According to WC, BiK2Rb(11-20) (space group P-6m2) (thickness t = 12.4 Å) has a calculated E_gap of 0.20 eV.

At the DFT-HSE06 level, Al2Ni2Ru3Ti3 (space group Amm2) shows a calculated E_gap of 0.00 eV.